- Ba2AgBi [Fm-3m], neutral Ag vacancy, in the silver-rich limit: r2SCAN+rVV10 ΔE_f 0.01 eV
- BeThN2 [P21], neutral N vacancy, in the nitrogen-rich limit: r2SCANh ΔE_f 4.16 eV
- NaBiS2 (sodium bismuth disulfide) [I41/amd], neutral Bi vacancy, in the bismuth-rich limit: r2SCAN+rVV10 ΔE_f 3.30 eV
- palmierite-type strontium orthovanadate, neutral O vacancy, in the oxygen-rich limit: r2SCAN+U ΔE_f 5.35 eV
- Ba2ThZrO6 [P21/c], neutral O vacancy, in the oxygen-rich limit: hybrid DFT (HSE06) ΔE_f 6.64 eV
- sulphotsumoite (Bi3Te2S), neutral Te vacancy, in the tellurium-rich limit: r2SCAN+rVV10 ΔE_f 1.74 eV
- Sr13Nd3Al8Ta8O48 [I-4], neutral O vacancy, in the oxygen-rich limit: DFT (r2SCAN) ΔE_f 5.96 eV
- Cs3Bi7O9Te3 [P63], neutral Bi vacancy, in the bismuth-rich limit: DFT (r2SCAN) ΔE_f 1.53 eV
- Ta2AlC [R-3m], neutral Al vacancy, in the aluminum-rich limit: DFT (r2SCAN) ΔE_f 2.35 eV
- CsBa6Zr7O21 [R-3], neutral O vacancy, O-rich: DFT (PBEsol) ΔE_f 0.33 eV
- Ca15PoS14 [Immm], neutral S vacancy, in the sulfur-rich limit: r2SCANh ΔE_f 5.41 eV
- UTaC2 [R-3m], neutral C vacancy, in the carbon-rich limit: DFT (r2SCAN) ΔE_f 1.79 eV
- KSr2Ir6Si6 [Fmmm], neutral Sr vacancy, in the strontium-rich limit: DFT (r2SCAN) ΔE_f 3.63 eV
- Fe(SCN)2 (ferrous thiocyanate) [C2/m], neutral S vacancy, in the sulfur-rich limit: r2SCAN+rVV10 ΔE_f 1.53 eV
- FeCo3Pt2 [Cmmm], neutral Fe vacancy, in the iron-rich limit: DFT (r2SCAN) ΔE_f 2.22 eV
- Li3FeAl2O6 [C2/m], neutral O vacancy, in the oxygen-rich limit: r2SCAN+U ΔE_f 5.45 eV
- Gd2Ge2O7 (gadolinium digermanate) [Fd-3m], neutral O vacancy, in the oxygen-rich limit: DFT (r2SCAN) ΔE_f 5.42 eV
- W2NiPt3 [Pm], neutral Ni vacancy, in the nickel-rich limit: DFT (r2SCAN) ΔE_f 1.71 eV
- cubic double perovskite Sr2AlSbO6, neutral O vacancy, in the oxygen-rich limit: DFT (r2SCAN) ΔE_f 4.24 eV
- LiFeIr2 [Fm-3m], neutral Fe vacancy, Fe-rich: DFT (r2SCAN) ΔE_f 3.02 eV
- BaSb2Te4 [Cmcm], neutral Sb vacancy, in the antimony-rich limit: r2SCAN+rVV10 ΔE_f 1.21 eV
- double perovskite Ba2DySbO6, neutral O vacancy, in the oxygen-rich limit: DFT (r2SCAN) ΔE_f 4.81 eV
- CsAsS [R-3], neutral As vacancy, As-rich: r2SCAN+rVV10 ΔE_f 1.43 eV
- 27H-SiC [P3m1], neutral Si vacancy, Si-rich: DFT (r2SCAN) ΔE_f 4.98 eV
- Y2CoOs3Si4 [P42/mcm], neutral Y vacancy, Y-rich: DFT (r2SCAN) ΔE_f 5.14 eV
- Ni3Pt2 [P-1], neutral Ni vacancy, Ni-rich: DFT (r2SCAN) ΔE_f 1.29 eV
- Ba2AgPb2AsTe3 [P-6m2], neutral Ag vacancy, Ag-rich: r2SCAN+rVV10 ΔE_f 0.54 eV
- Hf2SnN4 [Imma], neutral N vacancy, in the nitrogen-rich limit: DFT (r2SCAN) ΔE_f 3.41 eV
- Cd2TeSe [P-4m2], neutral Se vacancy, Se-rich: r2SCAN+rVV10 ΔE_f 3.02 eV
- Cu2MoTe4 [I-42m], neutral Cu vacancy, in the copper-rich limit: DFT (r2SCAN) ΔE_f 1.13 eV
- Cs3TeSe [P-6], neutral Cs vacancy, in the cesium-rich limit: r2SCAN+rVV10 ΔE_f 2.94 eV
- Ba2Ru3O10 [C2/m], neutral O vacancy, O-rich: DFT (r2SCAN) ΔE_f 1.05 eV